We ran DFT-PBEsol on K₃AuO₂ (space group Ibam, No. 72) (remark: without LO-TO splitting) and found that its top optical phonon is 497 cm⁻¹.